bct Sn (I4/mmm); PW91 (remark: doubtful: it includes the strain energy of another functional's geometry); total energy relative to the beta-tin structure 25.98 meV/atom